Computed values

- orthorhombic Cu1 Ge2 Ni5 (No. 55), point defect Al_Ge, 1 in 8: HSE density of states within about 0.4 eV of the Fermi level 0.275 states/eV per atom
- monoclinic Ba1 Cl2 H2 O7 (No. 15): r²SCAN calculated widest gap near the Fermi level 5.817 eV, calculated gap between filled and empty levels 5.817 eV
- orthorhombic I5 K3 Na2 (No. 71), (010) slab, 10.3 Å film: HSE electron affinity 1.59 eV
- GaSBr (Pmn21): PBEsol+D3(BJ) (remark: doubtful) hole mass (harmonic mean over directions) 1.192 m_e
- rhombohedral Fe3 Mn1 Ni1 (No. 160): HSE net moment 2.21 μB per atom
- orthorhombic Ir1 Rh1 (No. 59), (100) slab, 12.1 Å film: r²SCAN surface energy 2.95 J/m²
- hexagonal Lu1 O6 Sc1 Y2 (No. 187), point defect Cl_O (next to 3 Lu), 1 in 18: GAM (remark: doubtful) net spin moment of the cell 0.387 μB, largest spin moment on one atom 0.065 μB
- Ag3Ga2AlSe6 (I-4), Zn substituting for Ga (site 2 of 3), 1 in 4: r²SCAN lattice constant a 5.994 Å, lattice constant c 32.96 Å, mean distance from the doped site to its 4 nearest neighbours 2.442 Å, change in volume per atom -0.463 %
- trigonal Ba3 O9 Sr1 Ta2 (No. 164): OFR2 energy of formation -3.11 eV per atom
- L12 NbRu3, point defect La_Nb, 1 in 8: PET-OMat-S (machine-learned potential) substitution energy 2.08 eV
- Cu2 Hf3 Rh1, slab model of the (110) surface, about 9 Å thick ({110} on the underlying cubic axes), with Ag for the outermost Cu: r²SCAN density of states within about 0.2 eV of the Fermi level 0.907 states/eV per atom
- monoclinic Co1 Ni1 Si2 (No. 4), (100) slab, 8.8 Å film: r²SCAN work function 5.06 eV